DFT results

## Ni2AuGe (space group Fm-3m)
DFT (PBEsol) results
D(E) averaged from about 0.2 eV below to about 0.2 eV above E_F: 0.593 states/eV per atom
Fermi-surface average of v_F: 5.746 10⁵ m/s

## hexagonal C1 Cr1 N1 Ru1 (space group P6_3mc, No. 186)
LAK results
D(E) averaged from about 0.2 eV below to about 0.2 eV above E_F: 0.678 states/eV per atom

## orthorhombic Al1 B4 Fe4 In1 (space group Cmmm, No. 65)
DFT (PBEsol) results
remark: not the ground state
D(E) averaged from about 0.2 eV below to about 0.2 eV above E_F: 0.562 states/eV per atom
spin polarisation of the electronic states near the Fermi level: -11.89 %
largest on-site spin moment: 1.148 μB

## hexagonal Ga1 Zn1 (space group P-6m2, No. 187), on the lattice of CdZn
r²SCAN+D3(BJ) results
D(E) averaged from about 0.2 eV below to about 0.2 eV above E_F: 0.345 states/eV per atom

## orthorhombic Ag1 Pt2 Zn1 (space group Pmmm, No. 47), -2% biaxial strain in the (100) plane
WC results
D(E) averaged from about 0.2 eV below to about 0.2 eV above E_F: 0.330 states/eV per atom
Fermi-surface average of v_F: 8.151 10⁵ m/s

## Cu1 Fe1 O4, 2D form
DFT (PBEsol) results
D(E) averaged from about 0.2 eV below to about 0.2 eV above E_F: 0.345 states/eV per atom
spin polarisation of the electronic states near the Fermi level: 15.63 %
largest on-site spin moment: 2.096 μB

## CsCl-type LaHg (space group Pm-3m)
r2SCAN meta-GGA results
D(E) averaged from about 0.2 eV below to about 0.2 eV above E_F: 1.351 states/eV per atom
Fermi-surface average of v_F: 3.238 10⁵ m/s

## MnZn3 (space group Pm-3m)
DFT-LDA results
D(E) averaged from about 0.2 eV below to about 0.2 eV above E_F: 0.494 states/eV per atom
Fermi-surface average of v_F: 4.029 10⁵ m/s
spin polarisation of the electronic states near the Fermi level: 14.01 %
largest on-site spin moment: 1.941 μB
experiment: MnZn3 (α): ordered moment 2.5 μB (for Mn, neutron diffraction)

## tetragonal Cd2 Cu1 Mn1 (space group P4/mmm, No. 123), +2.4% biaxial strain in the (001) plane
DFT (PBEsol) results
D(E) averaged from about 0.2 eV below to about 0.2 eV above E_F: 0.641 states/eV per atom
spin polarisation of the electronic states near the Fermi level: -49.60 %
largest on-site spin moment: 3.398 μB
average in-plane normal stress (+ tensile, − compressive): 0.765 GPa

## monoclinic Al2 Ga1 (space group C2/c, No. 15), at 8 GPa
DFT (PBEsol) results
D(E) averaged from about 0.2 eV below to about 0.2 eV above E_F: 0.359 states/eV per atom

## tetragonal Bi1 O6 Pb2 Ta1 (space group P4/mmm, No. 123)
DFT (PBEsol) results
D(E) averaged from about 0.2 eV below to about 0.2 eV above E_F: 0.169 states/eV per atom

## tetragonal Ag2 Cu4 Ni1 (space group I4mm, No. 107), -1.5% biaxial strain in the (001) plane
revTPSS results
D(E) averaged from about 0.2 eV below to about 0.2 eV above E_F: 0.366 states/eV per atom

## cubic Mn1 Si1 (space group Pm-3m, No. 221)
DFT-LDA results
D(E) averaged from about 0.2 eV below to about 0.2 eV above E_F: 0.897 states/eV per atom
Fermi-surface average of v_F: 4.289 10⁵ m/s

## S3 Se4 Sn2 Te1 Ti2, 2D form
DFT (PBEsol) results
D(E) averaged from about 0.2 eV below to about 0.2 eV above E_F: 0.225 states/eV per atom

## tetragonal Cu1 Ir2 (space group I4/mcm, No. 140), on the lattice of Al2Cu
r²SCAN+rVV10 results
D(E) averaged from about 0.2 eV below to about 0.2 eV above E_F: 1.566 states/eV per atom

## orthorhombic Al1 Ga1 Ta2 (space group Pmmm, No. 47), -2.25% biaxial strain in the (001) plane
DFT-LDA results
D(E) averaged from about 0.2 eV below to about 0.2 eV above E_F: 0.402 states/eV per atom
Fermi-surface average of v_F: 5.664 10⁵ m/s